Computed values

With MACE-MPA-0 (machine-learned potential), we obtain for CoCu3Al6 (P3m1, #156) (uniaxially strained by -1.5% along [1-100], zero transverse strain) a strain energy of 2.222 meV/atom and a σ (uniaxial, tension positive) of -3.368 GPa.

Calculations on Pd6Se (R-3m, #166) (uniaxially strained by -2% along [1-100]) with GFN1-xTB (tight binding) yield a strain energy of 0.701 meV/atom and a σ (uniaxial, tension positive) of -0.629 GPa.

Calculations on Sc3Ga2N5 (I-4m2, #119) (-3.6% biaxial strain in (001), no Poisson relaxation) with PET-MAD-S 1.6+D3(BJ) (machine-learned potential) yield a strain energy of 39.00 meV/atom and a direction-averaged in-plane stress σip (positive for tension) of -14.38 GPa.

Calculations on In3GaP3Sb (Cm, #8) (uniaxially strained by +3% along [010]) with PET-OMAD-S (machine-learned potential) yield a strain energy of 4.590 meV/atom and a σ (uniaxial, tension positive) of 1.909 GPa.

With r2SCAN meta-GGA, we obtain for SrSn3Ti4O12 (Amm2, #38) (uniaxially strained by -1.5% along [010]) a strain energy of 1.207 meV/atom and a σ (uniaxial, tension positive) of -1.970 GPa.

With rMS-RPBEl, we obtain for In6P4AsSb (P3m1, #156) ((0001) in-plane biaxial strain of -1%) a strain energy of 2.288 meV/atom and a direction-averaged in-plane stress σip (positive for tension) of -1.204 GPa.

Calculations on TiCl2 (Fmm2, #42) ((010) in-plane biaxial strain of +0.5%) with r²SCAN+D3(BJ) yield a strain energy of 0.535 meV/atom and a direction-averaged in-plane stress σip (positive for tension) of 0.884 GPa.

Calculations on SrMg2Ir4Si4 (I-42m) (-3% uniaxial strain along [100]) with PET-MAD-S 1.6 (machine-learned potential) yield a strain energy of 10.06 meV/atom and a σ (uniaxial, tension positive) of -5.933 GPa.

Calculations on HfTi2Cr2N5 (R3m) (-2.4% biaxial strain in the (10-10) plane) with SevenNet-0 (machine-learned potential) yield a strain energy of 8.689 meV/atom and a direction-averaged in-plane stress σip (positive for tension) of -5.902 GPa.

Calculations on Be5Fe (F-43m) (+1.5% uniaxial strain along [001]) with DFT-LDA yield a strain energy of 1.346 meV/atom and a σ (uniaxial, tension positive) of 3.911 GPa.

Calculations on Pd3Cu3Au2 (Cmmm, #65) ((001) in-plane biaxial strain of +1%) with EAM (force field) yield a strain energy of 0.921 meV/atom and a direction-averaged in-plane stress σip (positive for tension) of 0.993 GPa.

With PET-MAD-S 1.6 (machine-learned potential), we obtain for Nb4GaC3 (P63/mmc, #194) ((0001) in-plane biaxial strain of -0.8%) a strain energy of 1.735 meV/atom and a direction-averaged in-plane stress σip (positive for tension) of -2.706 GPa.

Calculations on Li4CdN2 (C2/m, #12) ((0001) in-plane biaxial strain of +1.2%) with MACE-MPA-0 (machine-learned potential) yield a strain energy of 1.231 meV/atom and a direction-averaged in-plane stress σip (positive for tension) of 1.402 GPa.

Calculations on η2-AlCu (C2/m, #12) ((001) in-plane biaxial strain of +0.75%) with EAM (force field) yield a strain energy of 1.218 meV/atom and a direction-averaged in-plane stress σip (positive for tension) of 1.991 GPa.

Calculations on Ni3In (P63/mmc, #194) (+4.5% biaxial strain in (0001), no Poisson relaxation) with CHGNet 0.3.0 (machine-learned potential) yield a strain energy of 46.09 meV/atom and a direction-averaged in-plane stress σip (positive for tension) of 10.48 GPa.

With r2SCAN meta-GGA, we obtain for Sb4Te3 (R-3m) (-4.5% uniaxial strain along [11-20], other dimensions held) a strain energy of 17.03 meV/atom and a σ (uniaxial, tension positive) of -3.722 GPa.

Calculations on Ti2CoNiSi2 (R3m, #160) ((0001) in-plane biaxial strain of +3%) with GGA-PBEsol yield a strain energy of 14.63 meV/atom and a direction-averaged in-plane stress σip (positive for tension) of 4.833 GPa.

With CHGNet 0.3.0 (machine-learned potential), we obtain for E-phase TiNiSi (uniaxially strained by +1% along [100]) a strain energy of 0.200 meV/atom and a σ (uniaxial, tension positive) of 0.537 GPa.

With GFN1-xTB (tight binding), we obtain for MoRh8 (I4/mmm, #139) ((001) in-plane biaxial strain of -1%) a strain energy of 2.407 meV/atom and a direction-averaged in-plane stress σip (positive for tension) of -2.629 GPa.

With r2SCAN meta-GGA, we obtain for Ti2NbWC3 (Cm) (-1.2% biaxial strain in the (001) plane) a strain energy of 4.987 meV/atom and a direction-averaged in-plane stress σip (positive for tension) of -5.756 GPa.

Calculations on SrCa3Cu4 (P3m1) (+1% uniaxial strain along [1-100]) with PET-OMAD-S (machine-learned potential) yield a strain energy of 0.406 meV/atom and a σ (uniaxial, tension positive) of 0.482 GPa.

Calculations on SiO2 (I41/amd) (+1% uniaxial strain along [100], other dimensions held) with GGA-PBEsol yield a strain energy of 0.933 meV/atom and a σ (uniaxial, tension positive) of 1.483 GPa.

With MACE-MPA-0 (machine-learned potential), we obtain for Hf2Ti2Mn3Ir (Pmmm, #47) ((100) in-plane biaxial strain of +1.6%) a strain energy of 6.712 meV/atom and a direction-averaged in-plane stress σip (positive for tension) of 4.343 GPa.

Calculations on CsRbAg6Te4 (C2/m, #12) (uniaxially strained by -0.8% along [001]) with GGA-PBEsol yield a strain energy of 0.105 meV/atom and a σ (uniaxial, tension positive) of -0.114 GPa.